| compound | system | method | remark | result |
|---|---|---|---|---|
| SiH3(NiPr2) on amorphous Si3N4 (4.3 NH2 and 4.3 NH per nm²) | non-dissociative adsorption, θ = 0.86 nm⁻² | RPBE-D3//r2SCAN+rVV10 | not checked against measurements; one small patch, and a learned potential made the glass; the surface is metastable, as it has a lower form | adsorption energy (negative if bound) -0.66 eV |
| TiI4 on partially silylated alpha-cristobalite SiO2(101) with 2.4 OSiMe3 and 2.4 OH per nm² | non-dissociative adsorption, θ = 0.61 nm⁻² | r2SCAN+rVV10 | not checked against measurements; distant slab atoms move, so it may depend on the cell's size; one of several forms of this termination | adsorption energy (negative if bound) -0.54 eV |
| HCl adsorbed on the clean α-Al2O3(1-102) surface | non-dissociative adsorption, θ = 0.82 nm⁻² | ωB97M-V//r2SCAN+rVV10 | not checked against measurements; at best metastable, as a reacted form is lower in r2SCAN+rVV10 | adsorption energy (negative if bound) -0.56 eV |
| CH3NH2 adsorbed on the Ru(10-11) surface | - | optB88-vdW//rev-vdW-DF2 | the same calculation in rev-vdW-DF2 missed its lab check | adsorption energy E_ads (negative = bound) -1.44 eV; ΔE_f (vs. CH4(g), NH3(g), H2(g)) -0.41 eV |